We ran PET-OMat-S+D3(BJ) (machine-learned potential) on NaHgInBr6 (P312, trigonal) and found that its arithmetic mean of the Voigt and Reuss shear moduli is 5.82 GPa, its Hill-averaged Young's modulus is 15.93 GPa, its second-order elastic constant C11 is 33.94 GPa, its second-order elastic constant C12 is 21.17 GPa, its second-order elastic constant C13 is 12.62 GPa and its second-order elastic constant C33 is 26.29 GPa.
When CaCuAl (P4/nmm, tetragonal) is calculated with PET-MAD-S 1.6 (machine-learned potential), the arithmetic mean of the Voigt and Reuss shear moduli is 28.96 GPa, the Hill-averaged Young's modulus is 71.87 GPa, the second-order elastic constant C11 is 101.1 GPa, the second-order elastic constant C12 is 17.77 GPa, the second-order elastic constant C13 is 35.00 GPa and the second-order elastic constant C33 is 51.24 GPa.
We ran GGA-PBEsol on Li6Br2ICl3 (P1, triclinic) and found that its arithmetic mean of the Voigt and Reuss shear moduli is 6.87 GPa, its Hill-averaged Young's modulus is 18.65 GPa, its highest Gamma-point phonon wavenumber of the calculated cell is 383.6 1/cm, its energy relative to the composition-weighted average of Li3BrI2 and Li3BrCl2 in their Imm2 forms is 7.932 meV per atom, its Poisson's ratio ν_H in the Hill approximation is 0.358 and its polycrystalline longitudinal sound velocity is 3.468 km/s.
When Gd3NiAg2 (P4/mmm, tetragonal) is calculated with MACE-MPA-0 (machine-learned potential), the arithmetic mean of the Voigt and Reuss shear moduli is 24.52 GPa, the Hill-averaged Young's modulus is 65.34 GPa, the second-order elastic constant C11 is 98.92 GPa, the second-order elastic constant C12 is 45.30 GPa, the second-order elastic constant C13 is 51.26 GPa and the second-order elastic constant C33 is 91.08 GPa.
When Ba2CeRuO6 (Fm-3m) is calculated with SevenNet-0 (machine-learned potential), the arithmetic mean of the Voigt and Reuss shear moduli is 49.73 GPa, the Hill-averaged Young's modulus is 131.9 GPa, the Poisson's ratio ν_H in the Hill approximation is 0.326, the polycrystalline longitudinal sound velocity is 5.411 km/s, the polycrystalline shear wave velocity is 2.748 km/s and the Debye temperature from elastic constants is 368.3 K.
We ran PET-OMAD-S (machine-learned potential) on ZrP (Fm-3m, cubic) and found that its arithmetic mean of the Voigt and Reuss shear moduli is 59.21 GPa, its Hill-averaged Young's modulus is 155.5 GPa, its second-order elastic constant C11 is 332.3 GPa, its second-order elastic constant C12 is 41.66 GPa, its second-order elastic constant C44 is 29.12 GPa and its Poisson's ratio ν_H in the Hill approximation is 0.313.
When TiAgAl6 (P4/mmm) is calculated with EAM (force field) (remark: doubtful: the cell is unstable against strain in DFT), the arithmetic mean of the Voigt and Reuss shear moduli is 23.40 GPa, the Hill-averaged Young's modulus is 63.53 GPa, the second-order elastic constant C11 is 96.25 GPa, the second-order elastic constant C12 is 62.04 GPa, the second-order elastic constant C13 is 63.31 GPa and the second-order elastic constant C33 is 99.76 GPa.
We ran MACE-MPA-0 (machine-learned potential) on IrPd3Cu4 (P4/mmm, tetragonal) and found that its arithmetic mean of the Voigt and Reuss shear moduli is 40.93 GPa, its Hill-averaged Young's modulus is 112.5 GPa, its second-order elastic constant C11 is 205.8 GPa, its second-order elastic constant C12 is 96.48 GPa, its second-order elastic constant C13 is 145.8 GPa and its second-order elastic constant C33 is 154.0 GPa.
When Sc3SbGa4O12 (P2, monoclinic) is calculated with MACE-MPA-0+D3(BJ) (machine-learned potential), the arithmetic mean of the Voigt and Reuss shear moduli is 52.40 GPa, the Hill-averaged Young's modulus is 135.1 GPa, the highest Gamma-point phonon wavenumber of the calculated cell is 728.8 1/cm, the Poisson's ratio ν_H in the Hill approximation is 0.289, the polycrystalline longitudinal sound velocity is 5.954 km/s and the polycrystalline shear wave velocity is 3.243 km/s.
When PbTa2O6 (P4/mmm, tetragonal) is calculated with GGA-PBEsol, the arithmetic mean of the Voigt and Reuss shear moduli is 92.89 GPa, the Hill-averaged Young's modulus is 243.7 GPa, the second-order elastic constant C11 is 438.7 GPa, the second-order elastic constant C12 is 77.30 GPa and the second-order elastic constant C13 is 126.5 GPa.
We ran PET-OMAD-S (machine-learned potential) on Zr2HfGeO8 (I-4) and found that its arithmetic mean of the Voigt and Reuss shear moduli is 61.60 GPa, its Hill-averaged Young's modulus is 168.2 GPa, its highest Gamma-point phonon wavenumber of the calculated cell is 730.5 1/cm, its energy relative to the composition-weighted average of ZrGeO4 and ZrHfO4 in their I41/a forms is -11.06 meV per atom and its Poisson's ratio ν_H in the Hill approximation is 0.366.
We ran GGA-PBEsol on half-Heusler ScPtSb (F-43m) and found that its arithmetic mean of the Voigt and Reuss shear moduli is 59.13 GPa, its Hill-averaged Young's modulus is 153.4 GPa, its second-order elastic constant C11 is 190.4 GPa, its second-order elastic constant C12 is 93.50 GPa, its second-order elastic constant C44 is 67.52 GPa and its Poisson's ratio ν_H in the Hill approximation is 0.297.